{"formula": "wz-Al₀.₆₇Sc₀.₃₃N with a cation-site La concentration of 8.33%", "case": "(0001) layer biaxially strained by -1%, one Al₂₈Sc₁₆La₄N₄₈ quasirandom cell, no configurational averaging", "xc": "r2SCAN meta-GGA", "remark": "the same calculation in r2SCAN+rVV10 missed its lab check", "electromechanical coupling kt² [%]": 12.9}
{"formula": "wz-GaN with a cation-site Sc concentration of 25%", "case": "(0001) layer biaxially strained by 0%, one Ga₃₆Sc₁₂N₄₈ quasirandom cell, no configurational averaging", "xc": "r²SCAN+rVV10", "remark": "not checked against measurements", "electromechanical coupling kt² [%]": 7.2}
{"formula": "wz-GaN with a cation-site In concentration of 8.33%", "case": "(0001) layer biaxially strained by +2%, one Ga₄₄In₄N₄₈ quasirandom cell, no configurational averaging", "xc": "DFT (PBEsol)", "remark": "not checked against measurements", "electromechanical coupling kt² [%]": 3.0}
{"formula": "wurtzite GaN co-doped with Ca (16.7% of cation sites) and Ta (8.33% of cation sites)", "case": "stress-free, Ga₃₆Ca₈Ta₄N₄₈ SQS supercell, one configuration", "xc": "r²SCAN+rVV10", "remark": "not checked against measurements", "electromechanical coupling kt² [%]": 3.9}
{"formula": "Si/C co-substituted wurtzite Al₀.₆₇Sc₀.₃₃N (2.08% of cation sites Si, 2.08% of anion sites C)", "case": "stress-free, Al₃₁Sc₁₆SiCN₄₇ SQS supercell, one configuration", "xc": "r²SCAN+rVV10", "remark": "this method missed its lab check", "electromechanical coupling kt² [%]": 20.7}
{"formula": "wurtzite AlN co-doped with Ca (8.33% of cation sites) and Zr (8.33% of cation sites)", "case": "(0001) layer biaxially strained by -3%, one Al₄₀Ca₄Zr₄N₄₈ quasirandom cell, no configurational averaging", "xc": "r²SCAN+rVV10", "remark": "this method missed its lab check", "electromechanical coupling kt² [%]": 3.2}
{"formula": "wurtzite AlN co-doped with Mg (4.17% of cation sites) and Ti (4.17% of cation sites)", "case": "stress-free, Al₄₄Mg₂Ti₂N₄₈ SQS supercell, one configuration", "xc": "HSE06 hybrid DFT", "remark": "the same calculation in r2SCAN+rVV10 missed its lab check", "electromechanical coupling kt² [%]": 8.0}
{"formula": "wurtzite GaN co-doped with Mg (6.25% of cation sites) and Mo (2.08% of cation sites)", "case": "stress-free, Ga₄₄Mg₃MoN₄₈ SQS supercell, one configuration", "xc": "r²SCAN+rVV10", "remark": "not checked against measurements", "electromechanical coupling kt² [%]": 2.0}
{"formula": "wurtzite AlN with Be on 16.7% of the cation sites and Zr on 16.7% of the cation sites", "case": "stress-free, one quasi-random Al32Be8Zr8N48 cell", "xc": "DFT (PBEsol)", "remark": "the same calculation in r2SCAN+rVV10 missed its lab check", "electromechanical coupling kt² [%]": 13.1}
{"formula": "wz-GaN with a cation-site Sc concentration of 12.5%", "case": "stress-free, Ga₄₂Sc₆N₄₈ SQS supercell, one configuration", "xc": "r²SCAN+rVV10", "remark": "not checked against measurements", "electromechanical coupling kt² [%]": 3.4}
{"formula": "wurtzite AlN with Zn on 8.33% of the cation sites and Zr on 8.33% of the cation sites", "case": "(0001) film at -3% biaxial strain, one quasi-random Al40Zn4Zr4N48 cell", "xc": "DFT (PBEsol)", "remark": "the same calculation in r2SCAN+rVV10 missed its lab check", "electromechanical coupling kt² [%]": 4.3}
{"formula": "wurtzite Al0.75Sc0.25N with Zn on 18.8% of the cation sites and compensating vacancies on 6.25% of the N sites", "case": "stress-free, one quasi-random Al27Sc12Zn9N45 cell", "xc": "r2SCAN meta-GGA", "remark": "the same calculation in r2SCAN+rVV10 missed its lab check", "electromechanical coupling kt² [%]": 16.3}